Simulation summary

crystal & system & functional & remark & result \\
\hline
NiAl(110) [Pm3̄m] on PdCoO₂(011̄2) [R3̄m] & - & r2SCAN+rVV10 & - & work of separation 2.51 J m-2; minimum interfacial distance 1.81 Å; work function of NiAl minus that of PdCoO₂ -0.16 eV \\
AlAs(110) [F4̄3m] on top of AlInP₂(112) [P4̄m2] [zincblende (110)] & - & HSE06 & not checked against measurements & valence band lineup (AlAs measured from AlInP₂) 0.14 eV; conduction band lineup (AlAs measured from AlInP₂) -0.06 eV \\
amorphous Be0.9Ca0.1O1 on 4H-SiC & - & dielectric-dependent PBE0 & a learned potential made the glass & calculated insulator band gap 7.730 eV \\
RbCaF₃(110) [Pm3̄m] on BeTe(110) [F4̄3m] & - & r2SCAN+rVV10 & - & work of separation 1.09 J m-2; minimum interfacial distance 1.51 Å; interface dipole barrier -1.95 eV \\
Pt in place of Er at the interface of Er3Si5(11-21) on Si(001) & 1.69×10¹⁴ per cm² & r²SCAN & another sort of site lies lower; an idealized interface; this method failed its lab check & electron Schottky barrier height 0.65 eV; SBH for holes 0.13 eV \\
Ge(100) [Fd3̄m] on KLaTe₂(011̄2) [R3̄m] & - & r2SCAN+rVV10 & - & work of separation 1.01 J m-2; minimum interfacial distance 2.62 Å; interface dipole barrier -0.05 eV \\
YZn12 on CdZnTe2(001) & - & r²SCAN & - & energy per unit interface area 0.67 J m-2 \\
GeTe(100) [Fm3̄m] on SnSe(010) [Cmcm] & - & r2SCAN+rVV10 & - & work of separation 0.49 J m-2; minimum interfacial distance 3.22 Å; interface dipole barrier 0.36 eV \\